DD-PBE0 predicts that the N$_{2}$ interstitial in melt-quenched amorphous InGaZnO$_{4}$ (quench rate: 270 K/ps) (remark: a learned potential made the glass; not checked against measurements; a lower hop is often missed; one hop doesn't show how mobile it is) has a σ(min. single-hop E$_{a}$) over void-adjacent sites (N$_{2}$ migration, q = 0) of 0.99 eV.